First-principles data

With PET-MAD-S 1.6 (machine-learned potential), we obtain for wurtzite GaN [P63mc] a bulk modulus of 189 GPa. Experimentally, it has a bulk modulus of 188 GPa (hexagonal).

Calculations on cubic GaPd [Pm-3m] with rev-vdW-DF2 yield a bulk modulus of 140 GPa.

Calculations on SiGeS4 [Pc] (2 + 2 superlattice) with PBEsol yield a bulk modulus of 24 GPa.

With BEEF-vdW, we obtain for hexagonal NbTaB4 [P6/mmm] (2 + 2 superlattice) a bulk modulus of 297 GPa.